Simulation summary

We ran GW (G₀W₀@r2SCAN) on HgGaCl4 (P-1) and found that its calculated band gap is 5.19 eV. When Bi4Pt4Ti3 (I-42m) (under biaxial strain of -2% in the (100) plane) is calculated with HSE, the calculated smallest direct gap is 1.513 eV, the energy relative to the unstrained cell is 8.316 meV/atom and the mean in-plane stress, positive in tension is -2.878 GPa. We ran rev-vdW-DF2 on PdZn (Pmmn) and found that its calculated band gap is 0.00 eV. We ran HSE on C3Y4 (I-43d) (pressurized to 1.5 GPa) and found that its lattice constant a is 7.810 Å, its density is 5.461 g/cm³, its mean distance to the nearest neighbour is 2.419 Å, its shortest distance from Y to its first shell of neighbours is 2.419 Å, its longest distance from Y to its first shell of neighbours is 2.419 Å and its change in volume is -1.706 %. We ran GGA-PBEsol on CuFe2InTe4 (I-42m) and found that its magnetic moment is 0.00 μB/atom. When Au5Ta (P4/mmm) (uniaxial strain ∥ [100]: -0.75%) is calculated with PET-OMat-S (machine-learned potential), the energy relative to the unstrained cell is 0.232 meV/atom and the uniaxial stress, positive in tension is -0.586 GPa. We ran GGA-PBEsol on tetragonal strontium tin oxide (I4/mcm) (under biaxial strain of +3% in the (001) plane) (remark: doubtful) and found that its hole mass (harmonic mean over directions) is 1.755 m_e. When C4H6I2N2Zn (Cmcm) (pressurized to 2 GPa) is calculated with HSE06+D3(BJ) (remark: without LO-TO splitting), the highest zone-center phonon is 3222 cm-1. We ran PET-MAD-S 1.6 (machine-learned potential) on CGaV2 (R-3m) and found that its bulk modulus is 149 GPa. When Cd2S7Zn5 (R3m) is calculated with GGA-PBEsol, the formation energy is -0.73 eV/atom. We ran r²SCAN on GaAl2As3 (P3m1) (+3.6% biaxial strain in the (0001) plane) (remark: doubtful: two programs disagree under PBEsol) and found that its energy relative to the unstrained cell is 29.42 meV/atom. When Al3Co3Ni2Ti2 (P4mm) (pressurized to 6 GPa) is calculated with GGA-PBEsol, the calculated band gap is 0.00 eV. We ran HSE06+D3 on HfS3 (P21/m) (+1% uniaxial strain along [010]) and found that its longest distance from Hf to its first shell of neighbours is 2.693 Å and its mean transverse strain is -0.223 %. When wurtzite CdTe (P63mc) is calculated with r²SCAN, the electron effective mass is 0.09 m_e. In experiments on CdTe (zincblende, F-43m), the electron mass is 0.11 m_e (300 K). We ran SevenNet-0+D3(BJ) (machine-learned potential) on SrYF5 (P4/mmm) and found that its elastic constant C44 is 48.43 GPa, its Poisson's ratio (Hill average) is 0.280, its longitudinal speed of sound in a polycrystal is 5.585 km/s, its transverse speed of sound in a polycrystal is 3.089 km/s and its elastic Debye temperature is 432.7 K. We ran GGA-PBEsol on ordered ZnSn0.5Ge0.5O3 (R3) and found that its hole mass (harmonic mean over directions) is 2.662 m_e. We ran r2SCAN+D3(BJ)-ATM on CsOS2V2 (P4/mmm) and found that its density of states within about 0.4 eV of the Fermi level is 0.298 states/eV per atom and its largest spin moment on one atom is 1.722 μB. We ran MACE-MPA-0 (machine-learned potential) on K2Li4SbAs (Pmm2) (+1.5% biaxial strain in the (001) plane) and found that its volume is 26.2 Å³/atom. We ran HSE on ordered In0.25Sc0.75N (R3m) (under biaxial strain of +3.6% in the (0001) plane) and found that its calculated smallest direct gap is 2.696 eV. We ran HSE on CaMnO8STe (P3m1) (lattice fixed to that of CaMgTeSO8) and found that its calculated band gap is 3.20 eV. When eta-Ni3Ti (P63/mmc) is calculated with r²SCAN, the lattice constant a is 5.056 Å, the lattice constant c is 8.242 Å, the density is 8.152 g/cm³, the mean distance to the nearest neighbour is 2.489 Å and the shortest distance from Ni to another atom is 2.442 Å. In the lab, it shows a = 5.109, c = 8.319 Å (D0_24, 74.77 at.% Ni). When HfRuRhIn (P-43m) (+1.5% biaxial strain in the (111) plane) is calculated with revTPSS, the calculated band gap is 0.00 eV. We ran SG4 on Cd2Pb2Se5Sn (P-1) (pressurized to 1 GPa) and found that its calculated band gap is 0.34 eV. We ran MS-PBEl on Pd2Ru3Ta3 (Pmmm) (under biaxial strain of -1.5% in the (100) plane) and found that its density of states within about 0.2 eV of the Fermi level is 0.701 states/eV per atom.